Ti replacing Mo at the (211) twin in C11b-structured MoSi2, substitutional at the most compressed Mo site, one solute per 0.85 nm²
functional: r2SCAN meta-GGA
remark: not checked against measurements
E_seg relative to a substitutional site in bulk MoSi2 (negative if bound): -0.16 eV

Cl-on-Si substitution at the tetragonal-MoSi2(110)/TiN(001) coincidence interface, solute occupying the most compressed Si site, one per 1.06 nm², surface cells matched 6:12, rotated by 1.7°, TiN strained 2.7% and -3.8%
functional: r2SCAN meta-GGA
remark: not checked against measurements; an idealized interface, with no sites tried inside the TiN
E_seg relative to a substitutional site in bulk MoSi2 (negative if bound): -0.47 eV

S on the Si site at the tetragonal MoSi2(110)‖bcc Ta(110) coincidence interface, area per solute 1.06 nm², surface cell ratio 3:7, relative rotation 24.7°, residual Ta strain 1.4% / -3.1%
functional: DFT (PBEsol)
remark: not checked against measurements; an idealized interface, with no sites tried inside the Ta
E_seg,min (from a substitutional site in bulk MoSi2, negative if bound): -0.99 eV